Simulation summary

crystal & symmetry & functional & result \\
\hline
Mg9Ag11Al4 & Cmmm & DFT-r2SCAN & density of states at the Fermi energy 0.26 per eV per atom \\
Cs2Rb3NpO6 & C2/m & DFT-r2SCAN & Bader partial charge averaged over Cs sites 0.83 e; Bader partial charge averaged over Rb sites 0.84 e; Bader partial charge averaged over Np sites 2.85 e; Bader partial charge averaged over O sites -1.17 e \\